compound & system & theory & remark & result \\
\hline
hydroxyl-covered monoclinic HfO₂(-111) with OH densities of 2.3 nm⁻² (terminal) and 2.3 nm⁻² (bridging) & F atom (bonded to Hf, and to Hf of the surface; one of 2 alike) of intact adsorbed HfF4, adsorption density 0.76 nm⁻² & PBEsol ΔSCF on r2SCAN+rVV10 geometries & its lab check passed, but had no case like this & F 1s core ionization energy (relative to the vacuum level of the surface with no adsorbate, calibrated using one experimental peak) 690.50 eV \\
α-cristobalite SiO₂(101) slab bearing 4.9 single silanols (≡Si-OH) per square nanometer of surface & band of the Si-O stretch of OH bonded to Si (mixed with the motion of the slab's own bonds; one mode per cell) at the reacting site after the step O-H* + Ru(EtCp)(dmpd) → O-Ru(EtCp)* + Hdmpd (dmpd = 2,4-dimethylpentadienyl), slab model with a cell area of 1.6 nm² & rev-vdW-DF2 & not checked against measurements; the product may have lower forms & surface-normal component of the infrared intensity per cell 45 km/mol \\
C2 on the Si-terminated (111) surface of CoSi₂ & - & rev-vdW-DF2 & - & minimum bond length from adsorbed-species carbon to surface silicon 1.83 Å; minimum bond length from adsorbed-species carbon to surface cobalt 2.11 Å; C–C bond length in the adsorbate 1.28 Å \\
layered hexagonal Zn₀.₆₇Mg₀.₃₃O with Ga donors on 12.5% of the cation sublattice and compensating metal-site vacancies on 6.25% of it, flat layers imposed & zero stress, one Zn₂₃Mg₁₆Ga₆O₄₈ special quasirandom structure (SQS) & LDA & not checked against measurements & lattice parameter a 3.401 Å; unit-cell edge c 4.265 Å \\
gaseous S(NMe2)2 & - & PBE0-D3(BJ) & - & permanent electric dipole moment 2.26 D; ε_HOMO -6.25 eV; calculated energy difference between the LUMO and the HOMO 5.97 eV; zero-point vibrational energy (ZPVE) 436.0 kJ mol⁻¹; absolute entropy at 298 K (standard state) 389 J/(mol K); ω of the strongest IR band (harmonic) 3058 cm⁻¹ \\
InGaZnO₄ (amorphous, low density, 5.24 g/cm³) & O atom (bonded to 1 Ga and 2 Zn; to 1 In, 1 Ga and 1 Zn without the defect; 2.87 Å from the defect) at interstitial H (charge -1; as a hydroxyl; nearest metals Zn at 2.4 Å, Ga at 2.6 Å, In at 2.6 Å, In at 2.7 Å and Ga at 2.9 Å) & r²SCAN & not checked against measurements; a learned potential made the glass; metals trap two of the electrons, and in HSE06 such forms are almost never as stable as charge +1; without the cell's charged background, about 0.2 eV higher per unit of positive charge; with the core hole its sign may differ & initial-state contribution to the O 1s binding energy shift from the average over O atoms in the defect-free film -0.75 eV; initial-state oxygen 1s core-electron binding energy minus that of the same atom without the defect -0.45 eV \\
gas-phase dissociative ionization e⁻ + iPrNH2 → CH3CHNH2 + CH3⁺ + 2 e⁻ & parent molecule: isopropylamine & r2SCAN-D4//ωB97X-D3(BJ) & - & thermochemical threshold at 0 K 13.25 eV \\
m-ZrO₂ (111) slab in vacuum (P21/c, 5 cation layers) & 3 H₂O adsorbed on each surface per 49 Å² cell & r2SCAN+rVV10 & the same calculation in HSE06 missed its lab check; sensitive to the arrangement of H; the k-mesh can miss a band edge & E_vac − E_VBM(bulk) averaged over both surfaces 6.74 eV \\
gallium mononitride & oxygen dopant on a nitrogen site, +1 charge state, 1 × 10²⁰ defects per cm³, excluding scattering by free carriers, isotropic average & PBEsol (partly with r2SCAN force constants) + T-matrix and Boltzmann transport & the same calculation in r2SCAN missed its lab check on dopants that give free carriers; the defect's scattering is probably a little low & lattice contribution to the thermal conductivity at 200 K 301 W/m·K; lattice contribution to the thermal conductivity at 400 K 134 W/m·K; lattice contribution to the thermal conductivity at 600 K 86.6 W/m·K \\
the aqueous equilibrium [MoO2(C6H6O7)(OH)]⁻ ⇌ [MoO2(C6H5O7)(OH)]²⁻ + H⁺ & ligand, in any protonation state: citrate & r2SCAN-D4/SMD//B3LYP-D4 with no outer waters and a literature proton hydration energy & the same calculation in ωB97M-V/SMD missed its lab check; the method's mean absolute error on like measurements is 4.0 log units & −log K_a at 25 °C 2.4 \\
the reaction Ti(CH3)Cl3(g) + [AlCl3]2(g) + 7/2 H2(g) → TiAl(s) + Al(CH3)Cl2(g) + 7 HCl(g) & - & RPBE//rev-vdW-DF2 & this method missed its lab check, putting depositions too far uphill & ΔE_rxn (electronic) 7.29 eV; ΔG_rxn (200 °C, each gas at 1 bar) 5.48 eV; ΔG_rxn (300 °C, each gas at 1 bar) 5.11 eV; ΔG_rxn (400 °C, each gas at 1 bar) 4.74 eV \\
gaseous trifluoromethane (CHF3) & C atom (bonded to H and 3 F), isolated gas-phase molecule & HSE06 ΔSCF on r2SCAN+rVV10 geometries & - & vacuum-referenced C 1s core-level binding energy calibrated against one experimental peak 299.25 eV; shift in C 1s core ionisation energy relative to carbon attached to 4 H in CH₄ gas 8.41 eV \\